First-principles data

substrate-free HfO$_{2}$ film with a thickness of 8 cation layers, cut parallel to the (101) plane of the polar Pca21 crystal, P ∥ c, Cl⁻(ads) on the P+ face and H⁺(ads) on the P− face, 1 of each per 36 Å² cell by one-shot HSE06 on r2SCAN+rVV10 orbitals and geometries (remark: not checked against measurements) -> γ$_{surf}$ (mean of both faces, relative to the crystal and free HCl at 0 K) 1.1 J/m2, E$_{rel}$ w.r.t. monoclinic P21/c bulk and HCl(g) at 0 K 397.8 meV per cation, total energy of the corresponding bulk phase relative to the bulk m-phase (P21/c) 71.9 meV per cation, ΔE per surface charge pair added by HCl uptake, vs. the bare slab (negative if favorable) -3.559 eV
m-Hf$_{0.5}$Zr$_{0.5}$O$_{2}$ (100) slab in vacuum (P21/c, 6 cation layers), Hf and Zr occupying alternate planes, +3% equibiaxial strain, adsorbate-free by PBEsol on r2SCAN+rVV10 geometries (remark: not checked against measurements) -> γ$_{surf}$ (mean of both faces, relative to the equally strained crystal) 1.6 J/m2, relative energy (unstrained monoclinic P21/c bulk taken as zero) 553.7 meV per cation, energy of the equally strained parent crystal relative to the unstrained bulk monoclinic (P21/c) phase 73.9 meV per cation, size of the vacuum-level shift from one face to the other 0.00 eV
a free-standing (-111) film of 5 cation layers cut from monoclinic (P21/c) ZrO2, with 4 × (O added as a peroxide) on each face per 44 Å² cell by PBEsol on r2SCAN+rVV10 geometries (remark: not checked against measurements) -> γ$_{surf}$ (mean of both faces, relative to the crystal and free O2 at 0 K) 1.8 J/m2, E$_{rel}$ w.r.t. monoclinic P21/c bulk and O$_{2}$(g) at 0 K 485.6 meV per cation, ΔE per O added as peroxide (from bare film + O$_{2}$, ΔE < 0 favourable) 0.465 eV, size of the vacuum-level shift from one face to the other 0.00 eV
freestanding 6-cation-layer ($\bar{2}$01) slab cleaved from bulk C2/m β-Ga$_{2}$O$_{3}$, indexed on a 12.2 × 3.0 × 5.8 Å cell, 2×1 cell, with 2 × (O replaced by NH) on each face per 45 Å² cell by one-shot HSE06 on r2SCAN+rVV10 orbitals and geometries (remark: not checked against measurements) -> γ$_{surf}$ (mean of both faces, relative to the crystal and free NH3 and H2O at 0 K) 1.2 J/m2, energy relative to the bulk β (C2/m) phase and free NH3 and H2O at 0 K 286.8 meV per cation, formation energy per NH replacing one O of the pristine slab, using NH$_{3}$ and producing H$_{2}$O (negative if favorable) 0.397 eV